With r²SCAN+rVV10, we obtain for a C atom (bonded to 2 H and 2 C) of intact adsorbed 3-hexyne on pristine Ru(0001) (coverage 0.99 per nm²) a smallest bond length d(C–H) of 1.09 Å, a length of the longest carbon–hydrogen bond of 1.10 Å, a shortest C–C bond length of 1.52 Å, a largest bond length d(C–C) of 1.53 Å and a height h above the top non-H atom of the adsorbate-free slab of 3.0 Å.